| Crystal | Space group | System | Theory | Remark | Result |
|---|---|---|---|---|---|
| TaRu2Al5 | I4/mmm | - | MACE-MPA-0 (machine-learned potential) | - | G_Hill 84.10 GPa; VRH Young's modulus 213.4 GPa; elastic stiffness c11 255.2 GPa; elastic stiffness c12 101.7 GPa; elastic stiffness c13 115.5 GPa; elastic stiffness c33 210.4 GPa |
| Ca2Rh2Zn | Immm | - | MACE-MPA-0 (machine-learned potential) | - | atomic volume 20.8 Å3/atom |
| Co2Fe3Ni2 | R3m | - | SevenNet-l3i5 (machine-learned potential) | - | frequency of the lowest Γ-point optical mode (negative values denote imaginary frequencies) 57.14 1/cm |
| Sn2Ge3Te5 | Immm | - | revTPSS | doubtful: it includes the strain energy of another functional's geometry | ΔEf -0.17 eV per atom |
| Ba2ZrGeO6 | P4/mmm | - | vdW-DF-C09 | - | atomic volume 13.4 Å3/atom |
| MgCdZnSnS4 | I-4 | - | PBEsol | - | ΔEf -0.72 eV per atom |
| SnGe3Pb6 | I-4m2 | - | PET-OMAD-S (machine-learned potential) | - | atomic volume 34.8 Å3/atom |
| NaScSSe | R3m | - | HSE06 | - | calculated band gap 2.29 eV |
| AgAlSeSO8 | C2/m | C2/m ordering, 100% unlike pairs | MACE-MPA-0+D3(BJ) (machine-learned potential) | - | max. Γ phonon freq. (computed cell) 1197 1/cm; energy relative to the ordered Cm structure -2.535 meV per atom |
| MgCdTe2 | P4/mmm | - | HISS | - | calculated band gap 0.00 eV |
| NaClF | I4/mmm | +1.6% biaxial strain in the (110) plane | mBEEF | - | calculated minimum vertical band gap 2.816 eV |
| V6RhGa | Pm-3 | -1.5% biaxial strain in the (110) plane | PBEsol | - | average DOS within approximately ±0.2 eV of the Fermi level 1.087 states/eV per atom; total energy per atom referenced to zero strain 6.837 meV per atom; average of the two in-plane principal stresses (tension taken as positive) -5.537 GPa |
| ZrSn2S6 | P-31c | - | rev-vdW-DF2 | - | relative energy vs. the P-31m ordering with 67% heteroatomic pairs -1.221 meV per atom |
| K2NaP | P63/mmc | - | PBEsol | - | K0 19 GPa |
| VMn2Si | P4/mmm | biaxially strained by +3% in the (001) plane | PBEsol | - | (001) out-of-plane strain -2.325 % |
| Ti4Si3Ge | P2/m | +4.5% strain applied along the [100] axis | r2SCAN | - | first-shell Ge bond distance (max.) 3.069 Å; average Poisson strain -1.047 % |
| ZrPdCuIn | F-43m | keeping the TiPdCuIn lattice | HSE06 | - | calculated band gap 0.00 eV |
| Ni6CuAgIn4 | I4/mmm | - | AM05 | - | atomic volume 13.9 Å3/atom |
| Ti2FePd9 | P4/mmm | - | CHGNet 0.3.0 (machine-learned potential) | - | atomic volume 15.0 Å3/atom |
| Nb3Au | Pm-3n | - | HSEsol | doubtful: the k-mesh, or the interpolation on it, may be too coarse | G_Hill 54.14 GPa; VRH Young's modulus 149.4 GPa; elastic stiffness c11 355.2 GPa; elastic stiffness c12 132.6 GPa; elastic stiffness c44 31.88 GPa |
| In2Ga2BAs5 | I-4m2 | - | HSE06 | - | a-axis length 5.600 Å; lattice parameter b 5.600 Å; cell length c 29.14 Å; ρ 5.483 g/cm^3; avg. NN distance rNN 2.414 Å |
| ZrAgZn2 | Fm-3m | - | r2SCAN | - | ΔEf -0.18 eV per atom |
| diiron silicide (Fe2Si) | P-62m | pressure: 3 GPa | mBEEF | doubtful: it relaxed to a cell whose proportions differ from the given one's by over 8% | atomic volume 11.2 Å3/atom |
| Ag7Ni2 | Fmmm | - | PBEsol | - | average DOS within approximately ±0.2 eV of the Fermi level 0.509 states/eV per atom; ΔE relative to I4/mmm 16.56 meV per atom |